Computed values

* Cr2I5Br, atomically thin sheet: SevenNet-l3i5 (machine-learned potential) formation energy -0.60 eV per atom
* SrPdPtAs2 [P4/nmm]: GGA-PBEsol formation energy -0.82 eV per atom
* AlGa7P2As6 [Cm, #8]: PET-OMAD-S (machine-learned potential) formation energy -0.34 eV per atom
* BaBiO2Br [I4mm]: GGA-PBE (remark: doubtful: it includes the strain energy of another functional's geometry) formation energy -1.86 eV per atom
* WSTe [R3m, #160]: PBE+D3(BJ) formation energy -0.45 eV per atom
* CoNi2Si6 [Immm, #71]: MACE-MPA-0 (machine-learned potential) formation energy -0.42 eV per atom
* LaYScTl9 [P3m1, #156]: WC (remark: doubtful: it includes the strain energy of another functional's geometry) formation energy -0.30 eV per atom
* RuNiAl2 [P4/mmm, #123]: LDA (remark: doubtful: it includes the strain energy of another functional's geometry) formation energy -0.69 eV per atom
* HfZr3NbC3N2 [Imm2, #44]: PET-MAD-S 1.6 (machine-learned potential) formation energy -1.38 eV per atom
* fluorite-type cobalt disilicide: LDA (remark: doubtful: it includes the strain energy of another functional's geometry) formation energy -0.51 eV per atom; vs measured: formation enthalpy -24.6 kcal/mol (298 K)
* In2Al3GaN6 [Cm, #8]: PET-OMat-S+D3(BJ) (machine-learned potential) formation energy -0.83 eV per atom
* scheelite-type CaZnF4: GGA-PBE formation energy -3.11 eV per atom
* Pt4BiSb7 [R3]: vdW-DF-cx (remark: doubtful: it includes the strain energy of another functional's geometry) formation energy -0.35 eV per atom
* tetragonal lanthanum dicarbide: GGA-PBE (remark: doubtful: it includes the strain energy of another functional's geometry) formation energy -0.18 eV per atom; vs measured: formation enthalpy -17 kcal/mol, or -0.246 eV/atom (298 K)
* Ir3RuRh6Ni2Al12 [Fmm2]: GGA-PBE formation energy -0.94 eV per atom
* orthorhombic indium monosulfide: MACE-MPA-0+D3(BJ) (machine-learned potential) formation energy -0.62 eV per atom; vs measured: formation enthalpy -138.1 kJ/mol, or -0.7157 eV/atom (298.15 K)